DFT results

Crystal; Symmetry; System; Functional; Remark; Work function φ [eV]
niobium monophosphide (NbP); I4₁md, no. 109; (110) face, 3.5 Å thick film; WC; -; 4.34
CuZrSiAs; P4/nmm, no. 129; (100) face, 5.5 Å thick film; DFT (PBEsol); -; 4.62
AuCd-type PtMo; -; (001) face, 14.7 Å thick film; r²SCAN+rVV10; -; 5.26
V₂CO₂; I4̄m2, no. 119; two-dimensional (2D) nanosheet, 3L; PBE+D3(BJ); -; 5.31
Zr2Si3Ge; C2; (100) surface, 6.7 Å film; DFT (PBE); -; 3.97
NbWS2Se2; -; As substituting for Se (next to 2 Nb and 1 W) in a sheet, under +1.6% of biaxial strain in its plane, 25% As; PBE+SOC; doubtful; 5.50
Al₂Cu₃; C2/m, no. 12; (001) face, 5.2 Å thick film; DFT (PBEsol); -; 4.59
RuFe; Fd3̄m, no. 227; (001) face, 5.5 Å thick film; r²SCAN+rVV10; "not the ground state; doubtful"; 4.70
CoCu; P2/m; (001) surface, 14.2 Å film; DFT (PBEsol); -; 5.04
NbSiC₂; P6₃mc, no. 186; (101̄0) face, 11.0 Å thick film; DFT (PBEsol); -; 4.09
TaAsP; C2/m; (100) surface, 8.0 Å film; DFT (PBE); -; 4.96
epsilon-iron monosilicide; -; (001) face, 11.1 Å thick film; rev-vdW-DF2; doubtful; 4.81